DFT results

According to DFT-PBEsol, Cu_6 cluster on the clean distorted cubic TaN(100) surface (most stable flat-lying geometry) (remark: a soft, vacancy-free slab, unlike the real crystal; the flat form isn't level) has a minimum intra-cluster Cu-Cu bond length of 2.36 Å, a d_min(N_surf) of 1.98 Å, a net Bader charge of the cluster of -0.52 e, a μ_spin(cluster), Hirshfeld of 0.0 Bohr magnetons and a metal–support adhesion energy of the whole cluster, with the free cluster held in its adsorbed shape (positive if bound) of 6.89 eV. At the r2SCAN+rVV10 level, Cu5/Ta(110) (most stable flat-lying geometry) shows a minimum intra-cluster Cu-Cu bond length of 2.56 Å, a d_min(Ta_surf) of 2.49 Å, a net Bader charge of the cluster of -1.95 e, a μ_spin(cluster), Hirshfeld of 0.0 Bohr magnetons and a metal–support adhesion energy of the whole cluster, with the free cluster held in its adsorbed shape (positive if bound) of 13.51 eV.